[r2SCAN+D3(BJ)-ATM] AsPS₃ in #7: CBM effective mass = 1.32 mₑ
[r2SCAN] Cd₂MgZn₃S₂Se₄ in #1: CBM effective mass = 0.15 mₑ
[PBEsol] CaCdC₄N₄S₄ in #5 (remark: doubtful): CBM effective mass = 1.70 mₑ
[rVV10] Al3GaTeSe2S in Pm (remark: doubtful): CBM effective mass = 0.40 mₑ
[r2SCAN] BeAg₂SnTe₄ in #82: CBM effective mass = 0.23 mₑ
[LDA] HfSn₂S₄Se₂ in #164: CBM effective mass = 0.42 mₑ
[HLE16] Rb₂In₂SiGe₃O₁₂ in #1: CBM effective mass = 0.46 mₑ
[vdW-DF3-opt1] MgAg₂TiS₄ in #121: CBM effective mass = 1.19 mₑ
[r2SCAN] Cs₃RbAg₂Bi₂ in #6: CBM effective mass = 0.21 mₑ
[rev-vdW-DF2] InRhF₆ in #148: CBM effective mass = 2.84 mₑ
[PBEsol] KCe₂FeO₆ in #148 (remark: doubtful: the gap is so narrow that the bands may be inverted): CBM effective mass = 3.21 mₑ
[LDA] Cr₂AlGaS₆ in #8: CBM effective mass = 0.94 mₑ